First-principles data

According to ωB97M-V/SMD//B3LYP-D4, the reaction of the silicon oxynitride model cluster Si(NH₂)₂(OH)-OSiH₃ with H₃PO₄ in water to break the Si–O bond (3 additional explicit H₂O, etchant at 1 mol L⁻¹, associative reaction path) (remark: this method missed its lab check) has an electronic energy ΔE of the third reaction intermediate (adduct) measured from the separated reactants of -138.1 kJ mol⁻¹, an electronic energy of the fourth transition state relative to the separated reactants (2 H transfers) of -92.7 kJ/mol, an electronic energy of the adduct formed as the fourth intermediate, taking the reactants at infinite separation as zero of -96.5 kJ mol⁻¹, an electronic energy of the fifth transition state (Si–O bond breaking) relative to the isolated reactants of -74.1 kJ mol⁻¹ and a ΔE_elec of the product complex vs. separated reactants of -70.2 kJ mol⁻¹.